Simulation summary

crystal, space group, system, functional, maximum long-time d-shell magnetic moment in the paramagnetic phase [μB], largest instantaneous d-shell magnetic moment [μB]
FeIrPt6, I4/mmm, +1% biaxial strain parallel to (001), PBEsol+DMFT, 2.808, 2.981